Computed values

Compound & Space group & Functional & Result \\
\hline
In4Te3Se & Pmn21 & r2SCAN + spin-orbit coupling & SOC-induced valence-band spin splitting 7 meV; spin splitting of the conduction band 8 meV \\
C18H14N2O2 & P-1 & r2SCAN + spin-orbit coupling & SOC-induced valence-band spin splitting 0.00 meV; linear spin-splitting coefficient for holes 0.00 eV Å; spin splitting of the conduction band 0.00 meV; linear spin-splitting coefficient of the conduction band 0.00 eV Å \\
SrNaBr2Cl & Cmcm & r2SCAN + spin-orbit coupling & SOC-induced valence-band spin splitting 0.00 meV; linear spin-splitting coefficient for holes 0.00 eV Å; spin splitting of the conduction band 0.00 meV; linear spin-splitting coefficient of the conduction band 0.00 eV Å \\
Ag2GeS3 & Imm2 & r2SCAN + spin-orbit coupling & SOC-induced valence-band spin splitting 0.00 meV; linear spin-splitting coefficient for holes 0.13 eV Å; spin splitting of the conduction band 5 meV; linear spin-splitting coefficient of the conduction band 0.61 eV Å \\
Cs3Be2PaO6 & P-3m1 & r2SCAN + spin-orbit coupling & SOC-induced valence-band spin splitting 0.00 meV; linear spin-splitting coefficient for holes 0.00 eV Å; spin splitting of the conduction band 0.00 meV; linear spin-splitting coefficient of the conduction band 0.00 eV Å \\
silver gold sulfide Ag5Au3S4 & P1 & r2SCAN + spin-orbit coupling & SOC-induced valence-band spin splitting 5 meV; linear spin-splitting coefficient for holes 0.09 eV Å; spin splitting of the conduction band 14 meV \\
TeO3 & R-3c & r2SCAN + spin-orbit coupling & SOC-induced valence-band spin splitting 0.00 meV; linear spin-splitting coefficient for holes 0.00 eV Å; spin splitting of the conduction band 0.00 meV; linear spin-splitting coefficient of the conduction band 0.00 eV Å \\
PbMgCr2O8 & P-3m1 & r2SCAN + spin-orbit coupling & SOC-induced valence-band spin splitting 0.00 meV; linear spin-splitting coefficient for holes 0.00 eV Å; spin splitting of the conduction band 0.00 meV; linear spin-splitting coefficient of the conduction band 0.00 eV Å \\
NaHf2N3 & Cmcm & r2SCAN + spin-orbit coupling & SOC-induced valence-band spin splitting 0.00 meV; linear spin-splitting coefficient for holes 0.00 eV Å; spin splitting of the conduction band 0.00 meV; linear spin-splitting coefficient of the conduction band 0.00 eV Å \\
InSBr & P3m1 & r2SCAN + spin-orbit coupling & SOC-induced valence-band spin splitting 32 meV; spin splitting of the conduction band 0.00 meV; linear spin-splitting coefficient of the conduction band 0.08 eV Å \\
BaAg2PbCl6 & R3 & r2SCAN + spin-orbit coupling & SOC-induced valence-band spin splitting 3 meV; linear spin-splitting coefficient for holes 0.09 eV Å; spin splitting of the conduction band 47 meV; linear spin-splitting coefficient of the conduction band 0.30 eV Å \\
CaB2S4 & Pbcn & r2SCAN + spin-orbit coupling & SOC-induced valence-band spin splitting 0.00 meV; linear spin-splitting coefficient for holes 0.00 eV Å; spin splitting of the conduction band 0.00 meV; linear spin-splitting coefficient of the conduction band 0.00 eV Å \\